Simulation summary

HISS predicts that self-trapped holes (a peroxide at charge +2) in amorphous In-Ga oxide (In:Ga = 1:5) (on atoms within a few Å of an O site at the top of the valence band, originally bonded to Ga at 1.77 Å, Ga at 1.78 Å) (remark: a learned potential made the glass; not checked against measurements, and a related check on crystals missed; one site in one model) has a transition level below conduction band (+2/0) of 2.49 eV and a transition level above valence band (+2/0) of 1.65 eV.
HSE06 (relaxed in HSE06) predicts that a single Cl-for-O substitution in an amorphous oxide with cation composition In:Ga:Zn = 5:1:6 (O site originally coordinated by Ga (1.87 Å) and three Zn (2.02, 2.10 and 2.14 Å)) (remark: a learned potential made the glass; not checked against measurements; one site in one model; one of its charges may have a lower form; may include the glass's own relaxation; includes a lasting rearrangement of the glass) has a transition level below conduction band (+1/-1) of -1.03 eV.
HSE06 (relaxed in HSE06) predicts that Cl_O in amorphous Ga-Zn oxide (Ga:Zn = 2:1) (at an O site with original bond lengths of 1.82 and 1.84 Å (Ga–O) and 1.95 Å (Zn–O)) (remark: a learned potential made the glass; not checked against measurements; one site in one model; one of its charges may have a lower form; includes a lasting rearrangement of the glass) has a transition level below conduction band (+1/-1) of -0.52 eV.
r2SCAN predicts that O-site vacancy in amorphous quaternary In–Ga–Zn–O, In:Ga:Zn = 10:1:1 (number of atoms: 177, sample index: 1) (remark: a learned potential made the glass; not checked against measurements; the RPA puts such levels lower in energy; the neutral vacancy may ionise in a larger cell) has a transition level below conduction band (+2/0, between each charge's most stable site) of -0.84 eV.
r2SCAN predicts that O-site vacancy in amorphous quaternary In–Ga–Zn–O, In:Ga:Zn = 1:4:1 (number of atoms: 174, sample index: 6) (remark: a learned potential made the glass; not checked against measurements; the RPA puts such levels lower in energy) has a transition level below conduction band (+2/0, between each charge's most stable site) of -0.09 eV.
HSE06 (relaxed in HSE06) gives interstitial O in amorphous InGaZnO₄ (cooling rate of 270 × 10¹² K/s) (at a site where it rests at charge 0 as a peroxide ion, with O bonded to Ga at 1.84 Å, Zn at 2.01 Å, and O bonded to In at 2.13 Å) (remark: a learned potential made the glass; not checked against measurements, and a related check on crystals missed; one site in one model; a lower form of another sort isn't counted) a transition level below conduction band (-1/-2) of 1.50 eV and a transition level above valence band (-1/-2) of 0.91 eV.
HISS predicts that vacant O site in amorphous In₂O₃ (sample average) (remark: a learned potential made the glass; not checked against measurements; some of its traps are shallow in r2SCAN, and may ionise in a larger cell) has a transition level below conduction band (+2/0, between each charge's most stable site) of -0.43 eV.
r2SCAN gives interstitial H in amorphous In-Sn oxide (In:Sn = 5:1) (155-atom sample no. 1) (remark: a learned potential made the glass; not checked against measurements; the RPA puts such levels lower in energy; the trap may ionise in a larger cell) a transition level below conduction band (+1/-1, between each charge's most stable site) of -1.40 eV.
HSE06 gives substitutional B on the Li site (B_Li) in trigonal lithium niobate (remark: the host's gap is unsure) a transition level below conduction band (+2/+1) of 0.84 eV.
HSE06 gives oxygen interstitial defect in amorphous In-Ga-Zn oxide of metal composition In:Ga:Zn = 3:1:2 (site hosting a peroxide anion at net defect charge 0, cation–O distances 1.86 Å (Ga) and 2.27 Å (In) for one atom, 2.02 Å (Zn) and 2.32 Å (In) for the other) (remark: a learned potential made the glass; not checked against measurements, and a related check on crystals missed; a single hole may be bound too weakly; one site in one model) a transition level below conduction band (0/-1) of 0.06 eV, a transition level below conduction band (-1/-2) of 1.11 eV and a transition level above valence band (-1/-2) of 1.20 eV.
DD-RSH-CAM predicts that Ag in an interstitial position (Agᵢ) in GeSi₃ (space group P4̄m2) (ordered alloy) (remark: a lower state may be missing; a less sure level; may be too deep; less sure for a partly filled d or f shell; this method missed its lab check) has a transition level below conduction band (+1/0) of 0.03 eV.
HSE06 (relaxed in HSE06) predicts that interstitial O in non-crystalline Ga-Zn oxide of metal ratio Ga:Zn = 1:2 (site stable as a peroxide at charge 0, O coordinated by Ga (1.94 Å) and Ga (1.94 Å), its partner O by Zn (2.05 Å) and Zn (2.06 Å)) (remark: a learned potential made the glass; not checked against measurements, and a related check on crystals missed; one site in one model) has a transition level below conduction band (0/-1) of 1.49 eV and a transition level above valence band (0/-1) of 1.32 eV.